DFT results

1. gas-phase reaction HfCp2Cl2 + cyclo[NHSiH2NHSiH2] → Hf(NHSiH2NHSiH2(cyclo[CHCHCHCHCH]))CpCl2, second reactant: a molecular model of a silazane ring of two Si; surface modeled: silicon nitride: ωB97X-D3(BJ) (remark: another of the model's groups binds in the highest saddle, which may lie too low; a structure keeps a stray imaginary mode) change in zero-point energy on going from the free reactants to the singlet transition state 8.4 kJ/mol